Computed values

Q: What does r2SCAN+rVV10//rev-vdW-DF2 give for the loss of one ligand from Rh(acac)2* to give Rh(acac)* + acac* on Rh(211) (acac: acetylacetonate) (remark: this method puts whole depositions too far uphill; the slab's lower magnetic state isn't used)?
A: The ΔrE for separately adsorbed species is -0.41 eV.

Q: What does optB88-vdW//r2SCAN+rVV10 give for the reaction O-H* + SiMe(NMe2)3 → O-SiMe(NMe2)2* + HNMe2 (SiMe(NMe2)3 = tris(dimethylamino)(methyl)silane) on a-SiO2 (4.1 OH/nm²) (1.45 nm² cell) (remark: not checked against measurements; one patch of a glass that a learned potential made; the slab has a lower form)?
A: The energy change of reaction from isolated reactants to adsorbed products is -1.79 eV, the reaction energy to the fully separated products, referenced to the separated reactants is -1.46 eV and the desorption energy of the gaseous by-product is 0.32 eV.